Computed values

Task: estimate the G0W0@HSE06, with HSE06's spin-orbit coupling result for KNa2Bi (Fm-3m).
Answer: inversion energy by G0W0 with spin-orbit coupling (negative if inverted) 0.34 eV and theoretical gap at the same point by G0W0 without spin-orbit coupling 0.95 eV

Task: estimate the G0W0@HSE06, with HSE06's spin-orbit coupling result for zinc-blende InAs.
Answer: inversion energy by G0W0 with spin-orbit coupling (negative if inverted) 0.41 eV and theoretical gap at the same point by G0W0 without spin-orbit coupling 0.53 eV